[r²SCAN] Nb2Ta (Cmmm, #65), neutral Ta_{Nb} (next to 8 Nb), 24-atom cell: mean outward shift of the defect site's first shell of neighbours = 0.013 Å, largest shift of a host atom = 0.027 Å
[r²SCAN] Nb3Ti4 (P21/m, #11), neutral Ti_{Nb} (site 1 of 3), 28-atom cell: mean outward shift of the defect site's first shell of neighbours = -0.007 Å, largest shift of a host atom = 0.076 Å
[PBEsol] Cd5Mg2STe6 (Cm, #8), neutral V_{Te} (site 3 of 6), 28-atom cell: mean outward shift of the defect site's first shell of neighbours = -0.327 Å, largest shift of a host atom = 0.970 Å
[r²SCAN] FeRu4Hf3 (P4/mmm, #123), neutral V_{Fe}, 32-atom cell: mean outward shift of the defect site's first shell of neighbours = -0.005 Å, largest shift of a host atom = 0.090 Å
[r²SCAN] Ga6RhIr2 (P-3m1, #164), neutral Ga_{Rh}, 36-atom cell: mean outward shift of the defect site's first shell of neighbours = 0.062 Å, largest shift of a host atom = 0.068 Å
[r²SCAN] Ru7Zr4Ge6 (Im-3m, #229), neutral Ru_{Ge}, 34-atom cell: mean outward shift of the defect site's first shell of neighbours = -0.030 Å, largest shift of a host atom = 0.143 Å
[r²SCAN] AlPtMg (Pnma, #62), neutral V_{Pt}, 24-atom cell: mean outward shift of the defect site's first shell of neighbours = 0.049 Å, largest shift of a host atom = 0.127 Å
[r²SCAN] V4C2Si (Cmcm), neutral C vacancy, 42-atom cell: mean outward shift of the defect site's first shell of neighbours = -0.008 Å, largest shift of a host atom = 0.332 Å
[r²SCAN] AlYCO (P63mc, #186), neutral V_{C}, 32-atom cell: mean outward shift of the defect site's first shell of neighbours = 0.178 Å, largest shift of a host atom = 0.189 Å
[HSE06] Sr3Ca3As4P2 (P-62m), neutral P vacancy, 36-atom cell: mean outward shift of the defect site's first shell of neighbours = 0.247 Å, largest shift of a host atom = 0.247 Å
[PBEsol] AlCr (Pnma, #62), neutral Al_{Cr} (next to 10 Al and 4 Cr), 32-atom cell (remark: doubtful): mean outward shift of the defect site's first shell of neighbours = 0.030 Å, largest shift of a host atom = 0.100 Å
[r²SCAN] Zr3Hf2C2N3 (Cm, #8), neutral V_{C} (next to 6 Zr), 30-atom cell: mean outward shift of the defect site's first shell of neighbours = 0.098 Å, largest shift of a host atom = 0.105 Å